- monoclinic HfO2, substitutional Ba impurity at the Hf site complexed with a substitutional Nb impurity at the Hf site (Ba_Hf–Nb_Hf), -2 charge state, S = 1/2, symmetry close to C1: PBEsol on HSE06 geometries total net spin on barium atoms 0.00 electrons, total net spin on hafnium atoms 0.09 electrons, total net spin on niobium atoms 0.66 electrons, total net spin on oxygen atoms 0.25 electrons